Relaxed structures from a DFT study of one Ca atom on free-standing monolayer 1H-MoSe2 with two Se vacancies, one in each face and as close as they can be

They can include metastable forms and reference structures, such as a clean host or a free molecule. Learned potentials proposed many of the starting structures, and made any amorphous part.

A slab (CaMo27Se52), relaxed in r2SCAN+rVV10:
80
Lattice="14.8664 8.5831 0 -14.8664 8.5831 0 0 0 17" pbc="T T F"
Se -4.924 2.843 6.421
Se -1.596 2.825 6.371
Se 1.59 2.822 6.372
Se 4.919 2.842 6.422
Se -6.616 5.72 6.423
Se -3.305 5.706 6.416
Se -0.002 5.746 6.399
Se 3.301 5.704 6.416
Se 6.614 5.719 6.423
Se -11.764 8.59 6.424
Se -8.335 8.591 6.427
Se -4.982 8.583 6.423
Se -1.666 8.586 6.41
Se 1.663 8.586 6.41
Se 4.979 8.582 6.423
Se 8.331 8.59 6.427
Se 11.757 8.593 6.423
Se -6.623 11.44 6.421
Se -0.001 11.433 6.394
Se 3.3 11.449 6.411
Se 6.621 11.439 6.42
Se -3.301 11.452 6.411
Se -4.933 14.313 6.406
Se -1.618 14.335 6.374
Se 1.621 14.33 6.371
Se 4.933 14.311 6.405
Mo -1.307 0.988 8.025
Mo 1.298 0.983 8.026
Mo -1.624 12.41 8.05
Mo 1.623 12.409 8.05
Mo -3.239 15.244 8.046
Mo 3.239 15.239 8.046
Mo 0.007 15.397 7.959
Mo -6.591 3.806 8.077
Mo -3.27 3.788 8.068
Mo -0.003 3.834 8.053
Mo 3.265 3.785 8.068
Mo 6.588 3.806 8.077
Mo -8.291 6.675 8.072
Mo -4.959 6.669 8.075
Mo -1.655 6.678 8.066
Mo 1.651 6.678 8.066
Mo 4.956 6.668 8.075
Mo 8.288 6.675 8.072
Mo -10.018 9.534 8.073
Mo -6.648 9.533 8.076
Mo -3.315 9.545 8.07
Mo -0.001 9.536 8.064
Mo 3.312 9.543 8.07
Mo 6.644 9.532 8.077
Mo 10.014 9.536 8.073
Mo -4.952 12.406 8.067
Mo 4.951 12.405 8.067
Se -4.919 2.847 9.725
Se -1.568 2.803 9.732
Se 1.561 2.8 9.732
Se 4.915 2.846 9.725
Se -6.619 5.722 9.726
Se -3.296 5.703 9.723
Se -0.002 5.737 9.722
Se 3.292 5.701 9.724
Se 6.616 5.722 9.727
Se -11.816 8.587 9.684
Se -8.336 8.587 9.721
Se -4.976 8.585 9.725
Se -1.661 8.586 9.722
Se 1.658 8.586 9.722
Se 4.973 8.584 9.725
Se 8.332 8.586 9.722
Se 11.81 8.591 9.686
Se -6.615 11.444 9.726
Se -0.001 11.442 9.715
Se 6.613 11.444 9.727
Se -3.289 11.465 9.716
Se 3.287 11.463 9.716
Se -4.914 14.319 9.716
Se 4.914 14.317 9.716
Se -1.561 14.385 9.682
Se 1.564 14.381 9.685
Ca -0.002 16.958 10.629

A slab (CaMo27Se52), relaxed in r2SCAN+rVV10:
80
Lattice="14.8664 8.5831 0 -14.8664 8.5831 0 0 0 17" pbc="T T F"
Se 1.559 2.708 6.425
Se -1.645 2.846 6.372
Se -4.966 2.89 6.394
Se 4.922 2.864 6.423
Se -9.891 5.734 6.399
Se -3.301 5.74 6.411
Se -0.006 5.723 6.406
Se 3.272 5.678 6.428
Se 6.595 5.735 6.421
Se -6.6 5.755 6.411
Se 9.928 5.762 6.406
Se -11.627 8.575 6.374
Se -8.276 8.615 6.417
Se -4.945 8.629 6.424
Se -1.649 8.622 6.421
Se 1.645 8.601 6.424
Se 4.941 8.585 6.423
Se 8.266 8.606 6.411
Se 11.604 8.621 6.373
Se -6.607 11.476 6.424
Se -3.262 11.528 6.428
Se 0 11.506 6.423
Se 3.288 11.477 6.417
Se 6.602 11.456 6.411
Se 1.647 14.397 6.373
Se -1.546 14.495 6.425
Mo -1.531 0.913 7.959
Mo -0.048 3.792 8.047
Mo 11.581 6.763 8.046
Mo -13.365 9.241 8.028
Mo 9.935 9.58 8.05
Mo 0.201 15.567 8.027
Mo 3.248 3.748 8.074
Mo -6.609 3.839 8.064
Mo -3.309 3.808 8.05
Mo 6.59 3.827 8.078
Mo -11.548 6.689 8.054
Mo -8.258 6.699 8.067
Mo -4.945 6.704 8.071
Mo -1.648 6.692 8.068
Mo 1.635 6.674 8.073
Mo 4.932 6.668 8.077
Mo 8.267 6.699 8.068
Mo -9.955 9.543 8.069
Mo 6.608 9.548 8.071
Mo -6.614 9.565 8.076
Mo -3.289 9.596 8.078
Mo 0 9.58 8.078
Mo 3.296 9.562 8.076
Mo -4.942 12.448 8.073
Mo 4.956 12.42 8.067
Mo -1.602 12.512 8.074
Mo 1.644 12.466 8.069
Se 1.53 2.665 9.686
Se -1.63 2.771 9.685
Se -4.958 2.886 9.715
Se 4.923 2.858 9.726
Se -9.9 5.738 9.723
Se -3.296 5.722 9.717
Se -0.01 5.704 9.717
Se 3.269 5.679 9.722
Se 6.603 5.74 9.727
Se -6.602 5.75 9.723
Se 9.943 5.776 9.716
Se -11.66 8.56 9.733
Se -8.282 8.608 9.724
Se -4.946 8.622 9.726
Se -1.649 8.613 9.728
Se 1.646 8.598 9.727
Se 4.947 8.589 9.726
Se 8.284 8.611 9.716
Se 11.675 8.646 9.683
Se -6.603 11.477 9.727
Se -3.265 11.53 9.723
Se 0.006 11.508 9.727
Se 3.29 11.485 9.724
Se 6.605 11.46 9.723
Se 1.643 14.433 9.733
Se -1.523 14.541 9.687
Ca -0.186 0.131 10.628

A slab (CaMo27Se52), relaxed in r2SCAN+rVV10:
80
Lattice="14.8664 8.5831 0 -14.8664 8.5831 0 0 0 17" pbc="T T F"
Ca -0.647 0.372 6.499
Se -1.612 3.115 6.908
Se 11.365 8.422 6.909
Se 1.565 2.602 7.1
Se 3.265 5.644 7.116
Se -9.829 5.674 7.103
Se -6.54 5.692 7.118
Se 6.553 5.657 7.112
Se 0.021 5.77 7.124
Se -3.29 5.902 7.058
Se -11.564 8.498 7.088
Se 4.912 8.539 7.131
Se 8.111 8.48 7.057
Se -8.244 8.557 7.117
Se -4.941 8.642 7.132
Se 1.656 8.595 7.119
Se -1.624 8.662 7.113
Se -9.937 11.382 7.111
Se -6.617 11.433 7.119
Se 3.333 11.442 7.116
Se 6.667 11.399 7.117
Se -3.256 11.515 7.117
Se 0.039 11.496 7.111
Se -4.986 14.261 7.123
Se 1.725 14.346 7.088
Se -1.472 14.507 7.1
Se -4.776 2.757 7.2
Mo -2.684 1.551 8.617
Mo 3.246 3.696 8.748
Mo 0.013 3.793 8.722
Mo -1.579 12.505 8.749
Mo -3.278 15.256 8.723
Mo -6.541 3.775 8.771
Mo -3.187 4.097 8.766
Mo -11.476 6.624 8.765
Mo -8.203 6.642 8.769
Mo 4.913 6.609 8.775
Mo 8.19 6.629 8.772
Mo -4.925 6.723 8.782
Mo 1.659 6.676 8.774
Mo -1.647 6.759 8.773
Mo -13.257 9.164 8.761
Mo 9.726 9.294 8.766
Mo -9.916 9.487 8.771
Mo -6.612 9.543 8.781
Mo 3.296 9.536 8.78
Mo 6.582 9.484 8.781
Mo -3.268 9.606 8.776
Mo 0.023 9.588 8.775
Mo -8.294 12.351 8.775
Mo -4.953 12.39 8.774
Mo 1.692 12.425 8.771
Mo 5.012 12.364 8.768
Mo 0.3 15.479 8.761
Se -4.857 2.803 10.344
Se 1.554 2.62 10.356
Se -1.636 2.939 10.421
Se 3.261 5.619 10.417
Se -9.834 5.676 10.432
Se -6.552 5.688 10.426
Se 0.009 5.71 10.395
Se 6.557 5.657 10.439
Se 4.914 8.535 10.431
Se 11.506 8.529 10.419
Se -8.253 8.552 10.432
Se -4.936 8.643 10.431
Se 1.65 8.59 10.437
Se -1.622 8.658 10.44
Se -9.964 11.386 10.419
Se -6.615 11.441 10.438
Se 6.664 11.412 10.425
Se -3.237 11.531 10.418
Se 0.023 11.516 10.42
Se 3.333 11.452 10.432
Se -4.941 14.302 10.396
Se -1.492 14.509 10.356
Se -3.28 5.868 10.501
Se -11.586 8.494 10.458
Se 8.146 8.488 10.501
Se 1.717 14.366 10.458
